DFT results

Within HSE06 with spin-orbit coupling, the gold tantalum sulfide AuTaS3 in No. 63 is found to have a minimum direct gap minus fundamental gap from HSE06 with spin-orbit coupling of 0.28 eV and a decrease in the HSE06 bandgap on including SOC of -0.01 eV.